Calculated properties

According to RPBE against the same mixture relaxed again, hexagonal BaAu5 [P6/mmm, hexagonal] (compare: mixture) has a RPBE formation energy with respect to the mixture of competing phases of -36 meV/atom.